Computed values

| compound | symmetry | system | method | average outward breathing displacement of the defect's nearest neighbours [Å] | maximum displacement of a host atom from its unrelaxed position [Å] |
|---|---|---|---|---|---|
| Mg3Zn3S2Te4 | Cm | neutral Te-on-Zn antisite (site 2 of 3), 36-atom cell | HSE06 hybrid DFT | 0.312 | 0.448 |
| FeNi3B2 | C2 | neutral Ni vacancy (next to 4 B, 4 Fe and 7 Ni), 36-atom cell | DFT (PBEsol) | -0.043 | 0.256 |
| BeZnS2 | Pna21 | neutral Be vacancy, 32-atom cell | r2SCAN meta-GGA | 0.056 | 0.083 |
| AlB$_{4}$N$_{5}$ | I-4, #82 | neutral nitrogen vacancy (V$_{\mathrm{N}}$) (3-fold site), 30 atoms per supercell | HSE06 hybrid DFT | 0.121 | 0.406 |
| As$_{4}$Ga$_{5}$Sb | I-4m2, #119 | neutral gallium vacancy (V$_{\mathrm{Ga}}$) (site 3 of 3), 30 atoms per supercell | r2SCAN meta-GGA | -0.317 | 0.482 |
| Au$_{2}$CaGaGe | P4/nmm, #129 | neutral germanium vacancy (V$_{\mathrm{Ge}}$), 30 atoms per supercell | r2SCAN meta-GGA | -0.098 | 0.145 |
| Hf$_{3}$In$_{3}$Ti$_{2}$ | P6$_{3}$/mcm, #193 | neutral hafnium antisite on the titanium site (Hf$_{\mathrm{Ti}}$), 32 atoms per supercell | r2SCAN meta-GGA | 0.051 | 0.054 |
| CuNiSr$_{2}$ | R3m, #160 | neutral strontium vacancy (V$_{\mathrm{Sr}}$) (site 2 of 2), 28 atoms per supercell | r2SCAN meta-GGA | 0.010 | 0.070 |